First-principles data

monoclinic C12H16Br2CuN4O4 [P2_1/c] by r²SCAN+rVV10 -> mean Bader atomic volume of nitrogen 14.8 Å³, mean Bader atomic volume of hydrogen 4.3 Å³, mean Bader atomic volume of copper 9.4 Å³, mean Bader atomic volume of carbon 9.8 Å³, mean Bader atomic volume of oxygen 17.9 Å³, mean Bader atomic volume of bromine 39.8 Å³
orthorhombic In2SnSiP4 [Fmm2] by r²SCAN -> density of states at the Fermi level with spin-orbit coupling 0.06 per eV per atom
monoclinic Y6P2NS3 [C2/m] by r²SCAN -> electronic DOS at the Fermi energy 0.30 per eV per atom
rhombohedral Fe6CoPd12 [R-3] by r²SCAN -> 3d-projected electron count per Fe site in the occupied bands 6.5, occupied Fe 3d band center relative to the Fermi level -3.50 eV, 3d-projected electron count per Co site in the occupied bands 7.6, occupied Co 3d band center relative to the Fermi level -2.74 eV, 4d-projected electron count per Pd site in the occupied bands 9.3, occupied Pd 4d band center relative to the Fermi level -3.18 eV
monoclinic Cs2RbUS4 [P2/m] by r²SCAN+rVV10 -> electron effective mass along b 7.8 m₀
YZrZn4 [F-43m] by r²SCAN -> nearest-neighbour Zn–Zn distance 2.64 Å, dNN(Y–Zn) 3.12 Å, dNN(Zr–Zn) 3.12 Å
hexagonal La3IrSn3Ge2 [P-62m] by r²SCAN -> reflectance at a wavelength of 450 nm 52 %, reflectance at a wavelength of 550 nm 53 %, reflectance at a wavelength of 633 nm 47 %, reflectance at a wavelength of 650 nm 47 %
rhombohedral Zn4TeSe3 [R3m] by r²SCAN shifted to the HSE06 gap with spin–orbit coupling -> ordinary-ray index of refraction at a wavelength of 589 nm 2.72, real part of the refractive index for E ∥ c at 589 nm 2.76
orthorhombic Mg2CoB6 [Pbam] by r²SCAN -> unscreened free-carrier plasma energy ħω_p 2.39 eV, lowest bare plasma energy over all polarisations 1.60 eV, lowest plasmon energy 21.23 eV, percentage of solar radiation absorbed by an opaque slab 58 %, visible light transmission (VLT) through a 10 nm film 31 %, energy width ΔE of the hyperbolic window 0.21 eV
orthorhombic Rb2PtSb2 [Cmcm] by r²SCAN+rVV10 -> heat of formation -0.56 eV per atom
hexagonal Ce7Ni3 [P6_3mc] by r²SCAN -> heat of formation -0.14 eV per atom
tetragonal V4Mo5Cr [P4/mmm] by r²SCAN -> plasma frequency ωp 6.86 eV, rms electron group velocity at EF 6.93 ×10⁵ m/s, resistivity–mean free path product (ρλ) 7.82 ×10⁻¹⁶ Ω m², ħω_p,min 6.31 eV, largest principal plasma frequency 7.12 eV, resistivity scaling figure of merit ρλ for the best axis 7.24 ×10⁻¹⁶ Ω m²
V4MoRu [P4/mmm] by r²SCAN -> PDOS(EF) of vanadium 3d orbitals per eV per atom of V 0.46, PDOS(EF) of molybdenum 4d orbitals per eV per atom of Mo 0.25, PDOS(EF) of ruthenium 4d orbitals per eV per atom of Ru 0.17
hexagonal CaLaAu2Sb2 [P6_3/mmc] by r²SCAN+rVV10 -> mean atoms-in-molecules (AIM) charge on Ca 1.44 e, mean atoms-in-molecules (AIM) charge on La 1.66 e, mean atoms-in-molecules (AIM) charge on Au -0.98 e, mean atoms-in-molecules (AIM) charge on Sb -0.57 e
Ca5CrN5 [C2/m] by r²SCAN -> mean Bader atomic volume of calcium 15.5 Å³, mean Bader atomic volume of chromium 7.5 Å³, mean Bader atomic volume of nitrogen 19.5 Å³
tetragonal PrCuSb2 [P4/nmm] by r²SCAN -> reflectance at a wavelength of 450 nm 47 %, reflectance at a wavelength of 550 nm 47 %, reflectance at a wavelength of 633 nm 49 %, reflectance at a wavelength of 650 nm 49 %